Formula & Space group & System & Theory & Energy relative to the P31m order [meV/atom] \\
\hline
ordered Sn₀.₂₅Si₀.₂₅Ge₀.₅ & P3m1, #156 & P3m1 order with 100% unlike pairs & PET-OMat-S (machine-learned potential) & 7.842 \\